First-principles data

crystal, case, functional, remark, ¹⁷O quadrupolar coupling constant C_Q [MHz]
amorphous ternary oxide containing indium and gallium in a mole ratio of 1 to 5, "O atom (bonded to 3 Ga at 1.87 to 2.27 Å), defect-free, quenched sample 7", HSE06 on r2SCAN geometries, such values missed their lab check; a learned potential made the glass, 5.96